Q: What does r2SCAN give for O-site H (H_O) in ferroelectric orthorhombic HfO₂ (4a site, nearest neighbours 4 Hf + 3 O, d_avg = 2.33 Å) (remark: this charge state isn't settled)?
A: The net atomic charge of H from Bader analysis, defect charge state -4 is -0.63 e and the net atomic charge of H from Bader analysis, defect charge state -5 is -0.62 e.